formula & symmetry & system & functional & remark & result \\
\hline
Ti3Cu intermetallic & Pm-3m & - & r2SCAN & - & N(E) within ~0.4 eV of EF 1.392 states/eV per atom \\
Ba2Mg4GaSn3 intermetallic & C222 & Mg-site Cd (site 2 of 3), 1 in every 12 substituted & r2SCAN & - & N(E) within ~0.4 eV of EF 0.332 states/eV per atom \\
FePd5Sb (iron palladium antimonide) & P4/mmm & - & PBEsol & - & N(E) within ~0.4 eV of EF 0.534 states/eV per atom; max. atomic spin moment ms 3.424 Bohr magnetons \\
W2Nb2S5Te3 & P3m1 & - & r2SCAN+D3(BJ) & - & N(E) within ~0.4 eV of EF 0.454 states/eV per atom \\
V2MoMn & P4/mmm & neutral V-on-Mn antisite, 32-atom cell & PBEsol & - & N(E) within ~0.4 eV of EF 0.663 states/eV per atom \\
Nb8Pt intermetallic & Fmmm & - & SCAN+rVV10 & - & N(E) within ~0.4 eV of EF 0.844 states/eV per atom \\
Co4PtNi & Pmm2 & neutral Co vacancy (next to 11 Co and 1 Ni), 36-atom cell & BEEF-vdW & - & N(E) within ~0.4 eV of EF 1.106 states/eV per atom; spin polarisation near the Fermi level -63.91 %; total spin moment ms of the cell 44.92 Bohr magnetons; max. atomic spin moment ms 1.787 Bohr magnetons \\
Ni6Ca2GeC & R-3m & - & v2-sregTM & - & N(E) within ~0.4 eV of EF 0.514 states/eV per atom \\
Ca2MgZn4Al3 intermetallic & C222 & Al-site Ge (5-fold site), 1 in every 9 substituted & HSE03 & - & N(E) within ~0.4 eV of EF 0.353 states/eV per atom \\
SrZr2Pt2 intermetallic & I4/mmm & neutral Sr vacancy, 25-atom host supercell & r2SCAN+rVV10 & - & N(E) within ~0.4 eV of EF 0.561 states/eV per atom \\
LaInAl intermetallic & P31m & neutral Al self-interstitial, 27-atom host supercell & PBEsol & doubtful: the cells may differ in a second way, such as a distortion that only some of them made, so their differences needn't come from the stated change & N(E) within ~0.4 eV of EF 0.513 states/eV per atom \\
LaAuGa2Al4 intermetallic & P4/mmm & Au-site Hg, doped with 25% mercury & r2SCAN+SOC & - & N(E) within ~0.4 eV of EF 0.250 states/eV per atom \\
Ca6MoO8 (calcium molybdenum oxide) & I4/mmm & Ca-site In, 1 in every 12 substituted & PBEsol+U & - & N(E) within ~0.4 eV of EF 0.092 states/eV per atom; spin polarisation near the Fermi level 44.53 %; total spin moment ms of the cell 3.969 Bohr magnetons; max. atomic spin moment ms 2.144 Bohr magnetons \\
GdAl3C3 & P63/mmc & neutral C-on-Al antisite (3-fold site), 42-atom cell & MVS & - & N(E) within ~0.4 eV of EF 0.070 states/eV per atom; spin polarisation near the Fermi level 28.42 %; total spin moment ms of the cell 42.73 Bohr magnetons; max. atomic spin moment ms 6.806 Bohr magnetons \\
Ca2RuIrSn4 intermetallic & Amm2 & Ca-site Sr (next to 3 Ir and 10 Sn), 1 in every 8 substituted & LDA & - & N(E) within ~0.4 eV of EF 0.485 states/eV per atom \\
BaMg3Ga2 intermetallic & P-1 & - & r2SCAN+D3(BJ)-ATM & - & N(E) within ~0.4 eV of EF 0.441 states/eV per atom \\
Nb2Ru6B & Fm-3m & - & HISS & - & N(E) within ~0.4 eV of EF 0.284 states/eV per atom \\
Ta2WMoS8 & P3m1 & As substituting for S (site 6 of 8), 1 in 32 & rVV10 & - & N(E) within ~0.4 eV of EF 0.442 states/eV per atom \\
RhPdNiAl & F-43m & - & HSE06 & doubtful: the run may have ended in a false, metastable or unconverged electronic or spin state & N(E) within ~0.4 eV of EF 0.575 states/eV per atom; spin polarisation near the Fermi level -75.16 %; max. atomic spin moment ms 1.107 Bohr magnetons \\
Ba4Cu3Zn intermetallic & Pmm2 & - & LDA & - & N(E) within ~0.4 eV of EF 0.770 states/eV per atom \\
PtTe (platinum telluride) & R-3m & Pt-site Sn, doped with 7.14% tin & OFR2 & - & N(E) within ~0.4 eV of EF 0.472 states/eV per atom \\
IrAl3 & P63/mmc & Co substituting for Al (11-fold site), 4.17% Co & r2SCAN-L & - & N(E) within ~0.4 eV of EF 0.215 states/eV per atom \\
Hf6GaBi2 intermetallic & P-62m & - & OFR2 & - & N(E) within ~0.4 eV of EF 0.392 states/eV per atom \\
NbCu2 & P63/mmc & - & LDA & - & N(E) within ~0.4 eV of EF 1.099 states/eV per atom \\
Sr2Pd2Zn3 intermetallic & C2/m & neutral Zn vacancy (4-fold site), 28-atom host supercell & HSE06 & - & N(E) within ~0.4 eV of EF 0.379 states/eV per atom \\
Ti2FeCoSb2 (titanium iron cobalt antimonide) & R3m & neutral Sb vacancy (next to 1 Co and 3 Fe), 24-atom host supercell & LDA & - & N(E) within ~0.4 eV of EF 0.530 states/eV per atom \\
MoFeIr6 & P4/mmm & Nb substituting for Mo, 1 in 4 & LDA & not the ground state & N(E) within ~0.4 eV of EF 0.909 states/eV per atom; spin polarisation near the Fermi level -0.68 %; total spin moment ms of the cell 12.28 Bohr magnetons; max. atomic spin moment ms 2.572 Bohr magnetons \\
Y6BiO12 & R-3 & S substituting for O (3-fold site), 8.33% S & AM05 & - & N(E) within ~0.4 eV of EF 0.463 states/eV per atom \\
TiMo7 intermetallic & R-3m & neutral Mo vacancy (site 3 of 3), 32-atom host supercell & r2SCAN+SOC & - & N(E) within ~0.4 eV of EF 0.649 states/eV per atom \\
TaCo2Ni intermetallic & P4/mmm & neutral Ni on the Ta site, 32-atom host supercell & r2SCAN & - & N(E) within ~0.4 eV of EF 0.491 states/eV per atom; spin polarisation near the Fermi level -74.23 %; total spin moment ms of the cell 11.75 Bohr magnetons; max. atomic spin moment ms 1.050 Bohr magnetons \\
La8As3PSe4 & R-3m & neutral H interstitial, 32-atom host supercell & r2SCAN & - & N(E) within ~0.4 eV of EF 0.384 states/eV per atom \\
α-Cu3V2O8 & P-1 & P substituting for O (site 2 of 4), 1 in 16 & LDA & - & N(E) within ~0.4 eV of EF 0.365 states/eV per atom; spin polarisation near the Fermi level -10.10 %; total spin moment ms of the cell 1.282 Bohr magnetons; max. atomic spin moment ms 0.333 Bohr magnetons \\